Calculated properties

HSE06 ΔSCF on r2SCAN+rVV10 geometries run on low-cristobalite SiO2 (101) facet terminated by single silanols at 4.9/nm², C atom (in a molecule with no bond to the surface; bonded to 3 H and Ga) of intact adsorbed GaMe, coverage 0.61 per nm² (remark: not checked against measurements; at best metastable, as a reacted form is lower) finished: core-level C 1s binding-energy shift (relative to C bonded to 3 H and Ga in gaseous GaMe) = -0.67 eV
PBEsol ΔSCF on r2SCAN+rVV10 geometries run on HfO2(001) (monoclinic, clean surface), C atom (bonded to 2 H, C and Al; one of 2 alike) of intact adsorbed AlEt3, coverage 0.95 per nm² (remark: not checked against measurements; the surface is metastable, as it has a lower form; at best metastable, as a reacted form is lower) finished: C 1s BE shift from C bound to 2 H, C and Al in gas-phase TEAl = -0.65 eV